First-principles data

Within r²SCAN, the (001) surface of scheelite-type ScVO4 (space group I41/a) (10.6 Å film) is found to have a specific surface energy of 0.70 J/m2.
Within SevenNet-l3i5+D3(BJ) (machine-learned potential), a PtKRbTe₂(100) slab (space group Imm2) (10.0 Å film) is found to have a specific surface energy of 0.76 J/m2.
Within HISS, the (100) surface of LaVO4 (space group P4/nbm) (5.7 Å film) (remark: doubtful: it includes the strain energy of another functional's geometry) is found to have a specific surface energy of 0.45 J/m2.
Within r2SCAN+rVV10, a CrTi₂(101) slab (space group I4/mmm) (5.8 Å film) is found to have a specific surface energy of 2.69 J/m2.
a Ni₄IrSc₅(101) slab (space group P4/mmm) (9.2 Å film) was studied in HSE06 (remark: doubtful: it includes the strain energy of another functional's geometry), where its specific surface energy equals 1.91 J/m2.
The (110) surface of LaScZn2 (space group P4/mmm) (4.9 Å film) was studied in r2SCAN+SOC, where its specific surface energy equals 1.08 J/m2.
Within r2SCAN+SOC, a MoV₁₀(001) slab (space group C2/m) (5.6 Å film) (remark: doubtful: it includes the strain energy of another functional's geometry) is found to have a specific surface energy of 3.16 J/m2.
Within PET-OMat-S (machine-learned potential), an In₂ScN₃(010) slab (space group Immm) (11.6 Å film) is found to have a specific surface energy of 0.74 J/m2.
Within PBEsol+SOC, the (0001) surface of CrAl3 (space group P63/mmc) (6.8 Å film) is found to have a specific surface energy of 1.20 J/m2.
Within PBEsol, a Ga₄Co₅Fe(110) slab (space group P4/mmm) (4.0 Å film) is found to have a specific surface energy of 1.96 J/m2.
Within PBEsol, a Cd₄SSe₃(010) slab (space group C2/m) (5.9 Å film) is found to have a specific surface energy of 0.71 J/m2.
Within PET-OMat-S (machine-learned potential), the (11-20) surface of NaDySe2 (space group R-3m) (4.1 Å film) is found to have a specific surface energy of 0.50 J/m2.
an InBaP(100) slab (space group Pnma) (7.6 Å film) was studied in PET-OMat-S (machine-learned potential), where its specific surface energy equals 0.61 J/m2.
a NiAgS₂(112̄0) slab (space group P6₃/mmc) (8.3 Å film) was studied in MACE-MPA-0 (machine-learned potential), where its specific surface energy equals 0.42 J/m2.
an AuAsTe(001) slab (space group C2/m) (19.7 Å film) was studied in PET-OMat-S (machine-learned potential), where its specific surface energy equals 0.04 J/m2.
a BiMgBaF(100) slab (space group P4/nmm) (9.3 Å film) was studied in HSE06, where its specific surface energy equals 0.57 J/m2.
The (10-10) surface of Ca2Pd4InSn (space group P-3m1) (11.8 Å film) was studied in PBEsol, where its specific surface energy equals 1.26 J/m2.
a Zr₃HfCN₃(110) slab (space group P4mm) (9.1 Å film) was studied in PBEsol, where its specific surface energy equals 1.65 J/m2.
a SnCuAg₂Te₄(100) slab (space group I4̄2m) (9.2 Å film) was studied in BEEF-vdW (remark: doubtful: it includes the strain energy of another functional's geometry), where its specific surface energy equals 0.39 J/m2.
an In₃Zr₅(110) slab (space group Fmmm) (5.1 Å film) was studied in r²SCAN, where its specific surface energy equals 1.39 J/m2.
Within HSE06, a Zn₄Ag₃Pt(110) slab (space group P4/mmm) (6.1 Å film) (remark: doubtful: it includes the strain energy of another functional's geometry) is found to have a specific surface energy of 1.08 J/m2.
Within PBEsol, a Cu₂Sb₃(101̄1) slab (space group R3̄c) (5.6 Å film) is found to have a specific surface energy of 0.48 J/m2.
Within PBEsol, a LaSeO₃F(010) slab (space group P2₁/m) (11.1 Å film) (remark: doubtful: the cells may differ in a second way, such as a distortion that only some of them made, so their differences needn't come from the stated change) is found to have a specific surface energy of 0.37 J/m2.
The (11-20) surface of FrPbCO3F (space group P-6m2) (13.5 Å film) was studied in PBEsol (remark: doubtful: the cells may differ in a second way, such as a distortion that only some of them made, so their differences needn't come from the stated change), where its specific surface energy equals 0.22 J/m2.
The (100) surface of CaAl2Te4 (space group I422) (4.0 Å film) was studied in PET-MAD-S 1.6 (machine-learned potential), where its specific surface energy equals 0.18 J/m2.
Within r2SCAN+rVV10, the (100) surface of RbMgMnCl6 (space group C2) (13.0 Å film) is found to have a specific surface energy of 0.24 J/m2.
Within PBEsol, a W₂VSi₆(001) slab (space group C222) (19.3 Å film) is found to have a specific surface energy of 2.38 J/m2.
Within rVV10, a TiSiNbGe₃(100) slab (space group C2) (8.6 Å film) (remark: doubtful: it includes the strain energy of another functional's geometry) is found to have a specific surface energy of 1.47 J/m2.
A (111)-oriented surface of vacancy-ordered double perovskite cesium hexabromotellurate(IV) (18.8 Å film) was studied in HSE06, where its specific surface energy equals 0.05 J/m2.
a SrGeV₂O₈(100) slab (space group C2/m) (12.6 Å film) was studied in LDA (remark: doubtful: it includes the strain energy of another functional's geometry), where its specific surface energy equals 1.93 J/m2.
an Ag₄AuPd(100) slab (space group C2/m) (17.0 Å film) was studied in AM05 (remark: doubtful: it includes the strain energy of another functional's geometry), where its specific surface energy equals 1.27 J/m2.
Within PBEsol, an AuNb₄(100) slab (space group C2/m) (13.4 Å film) is found to have a specific surface energy of 3.31 J/m2.